First-principles data

Q: What does r2SCAN give for KCO2H (Cmcm) (+2% biaxial strain in the (100) plane, other dimensions held)?
A: The hole mass (harmonic mean over directions) is 2.655 m_e, the median energy of the optical transitions is 12.85 eV, the energy relative to the unstrained cell is 0.838 meV/atom and the mean in-plane stress, positive in tension is 0.861 GPa.

Q: What does rVV10 give for monoclinic C4H2N4S4 (C2/c, no. 15) (under 4.5 GPa) (remark: doubtful)?
A: The hole mass (harmonic mean over directions) is 2.807 m_e.

Q: What does PBEsol give for tetragonal Ga8P7Sb (I-42m, no. 121) (+0.8% equibiaxial strain in (001))?
A: The hole mass (harmonic mean over directions) is 0.181 m_e, the energy relative to the unstrained cell is 0.973 meV/atom and the mean in-plane stress, positive in tension is 1.010 GPa.

Q: What does non-SCC DFTB+LJ (tight binding) give for triclinic C16H30Si2 (P-1, no. 2) (under 1.5 GPa) (remark: doubtful)?
A: The hole mass (harmonic mean over directions) is 7.093 m_e.